1. Mn₂CoZn, (110)-oriented film, ≈8 Å thick, Zn → Mg substitution at the outermost Zn sites: HSE06 (remark: doubtful) electron work function 3.63 eV
2. Ta₅Mn₄Rh (101) in P4/mmm, No. 123, 11.8 Å slab: HSE06 electron work function 3.97 eV
3. Mg2Pd2Ga3, (001) film, about 12 Å thick (on the ordered crystal's own axes), with Zn for the outermost Ga: r2SCAN electron work function 4.00 eV
4. MgScGa (10-10) in P6₃/mmc, No. 194, 12.3 Å slab: HSE06 electron work function 3.94 eV
5. Zr₂Ta₂Rh (110) in I4/mmm, No. 139, 9.4 Å slab: r2SCAN+D3(BJ)+SOC electron work function 4.21 eV
6. PdCu4Zn5 in P4/mmm, (110) surface, 8.3 Å film: r2SCAN+D3(BJ) (remark: doubtful: the cells may differ in a second way, such as a distortion that only some of them made, so their differences needn't come from the stated change) electron work function 4.72 eV
7. RuIr (10-10) in P-3m1, No. 164, 9.4 Å slab: optB88-vdW electron work function 5.50 eV
8. TaVMoC₂ (11-20) in R3m, No. 160, 7.6 Å slab: r2SCAN+SOC electron work function 3.90 eV
9. YbH₂O₂Cl (010) in P2₁/m, No. 11, 3.5 Å slab: r2SCAN electron work function 6.67 eV
10. Ta5W in P4/mmm, (110) surface, 4.6 Å film: PBEsol electron work function 4.70 eV
11. YScAgCu in P4mm, (110) surface, 9.5 Å film: r2SCAN+SOC electron work function 3.35 eV
12. Mn₄Co₃Ni (100) in I4/mmm, No. 139, 8.0 Å slab: HSE12 electron work function 4.07 eV
13. SrMgPt2Sn in I-4m2, (100) surface, 8.7 Å film: r2SCAN+D3(BJ)+SOC electron work function 3.62 eV
14. ZrCl in P-3m1, No. 164, two-dimensional (2D) nanosheet, layer count 1: HSE06+D3(BJ) electron work function 4.43 eV
15. SrLaSi4 in I-4m2, (100) surface, 6.6 Å film: r2SCAN+SOC electron work function 3.42 eV
16. Pd5NiGeSi2 in Amm2, (010) surface, 5.6 Å film: HSE06 electron work function 4.63 eV
17. TiRuRhAl (110) in F-43m, No. 216, 6.4 Å slab: PBEsol electron work function 4.57 eV
18. MgPdAu₆ (110) in Fmmm, No. 69, 7.0 Å slab: PBEsol electron work function 5.05 eV
19. TiTaNb2C3 in R3m, (11-20) surface, 7.8 Å film: rMS-RPBEl electron work function 3.33 eV
20. CaY₄Pt₅, (101)-oriented film, t_film ≈ 10 Å, surface ∥ parent {510}_cubic, outermost Pt → Au: N12 electron work function 3.31 eV
21. Al₄Si (100) in I4/m, No. 87, 12.5 Å slab: r2SCAN electron work function 4.20 eV
22. Sn₃P₄ (11-20) in R-3m, No. 166, 10.2 Å slab: PBEsol electron work function 4.52 eV
23. MgSc4PdCu2 in R-3m, (11-20) surface, 11.7 Å film: PBEsol electron work function 3.66 eV
24. Ti₃Co (100) in Imm2, No. 44, 7.1 Å slab: PBEsol electron work function 3.71 eV
25. NiAlGe (110) in F-43m, No. 216, 3.9 Å slab: r2SCAN+rVV10 electron work function 4.78 eV
26. CaMg4Pd2 in P42/mnm, (001) surface, 8.8 Å film: SCAN+rVV10 electron work function 3.76 eV
27. LaTi₂Ga₄ (101) in I4/mmm, No. 139, 12.7 Å slab: mBEEF electron work function 4.45 eV
28. TiNb₄ (001) in C2/m, No. 12, 8.3 Å slab: N12 electron work function 3.30 eV
29. Zr₅Ti₄Ir₄ (101) in I4/m, No. 87, 7.9 Å slab: r2SCAN electron work function 3.65 eV
30. MgAgF₄ (001) in P2₁/c, No. 14, 13.5 Å slab: PBEsol electron work function 7.01 eV
31. VAl₁₂ (001) in Im-3, No. 204, 11.3 Å slab: r2SCAN (remark: doubtful: the cells may be in different spin or electronic states, so their differences needn't come from the stated change) electron work function 4.15 eV
32. Ru₃PtGeSi₃ (110) in P4mm, No. 99, 6.3 Å slab: HSE06 electron work function 4.97 eV